baddeleyite-type hafnia, Ta replacing Hf paired with Ca replacing Hf (TaHf–CaHf), charge -2, spin 1/2, about C1 symmetry, nucleus: Hf with 7 O at 2.04 to 2.24 Å, 3.58 Å from the atom with the most spin / DD-PBE0 on HSE06 geometries / net spin on the atom (in its Voronoi cell) 0.003 electrons
4H-silicon carbide, C self-interstitial paired with antisite Si on the C sublattice (C_i–Si_C), 4H polytype, charge +1, spin 1/2, on the quasi-cubic site of C, about Cs symmetry, nucleus: Si with 4 C at 1.85 to 1.88 Å, 2.76 Å from the atom with the most spin, mean of 2 alike / hybrid DFT (HSE06) (remark: this charge is never the stable one) / net spin on the atom (in its Voronoi cell) 0.040 electrons / net s spin on the atom (in its PAW sphere) 0.010 electrons / net p spin on the atom (in its PAW sphere) 0.024 electrons / net d spin on the atom (in its PAW sphere) 0.003 electrons